DFT results

orthorhombic HfTa2C3 (hafnium tantalum carbide) (Immm) / LDA / density of states N(E) averaged over approximately EF ± 0.4 eV: 0.268 states/eV per atom
monoclinic ZrTa4C5 (zirconium tantalum carbide) (C2/m) / optB86b-vdW / density of states N(E) averaged over approximately EF ± 0.4 eV: 0.295 states/eV per atom
hexagonal hafnium diselenide (HfSe2) (P63/mmc) / PBE+D3(BJ) / E_form: -1.16 eV/atom
monoclinic ordered Hf0.5Zr0.5Br2Cl2 (P2) / MACE-MPA-0+D3(BJ) (machine-learned potential) / G_VRH: 7.43 GPa / VRH-averaged elastic modulus E: 18.63 GPa / maximum zone-centre vibrational frequency of the computational cell: 366.3 cm^-1 / mixing enthalpy with respect to P2 HfZrCl8 and P2 HfZrBr8: -4.444 meV atom⁻¹ / Hill-averaged Poisson ratio: 0.254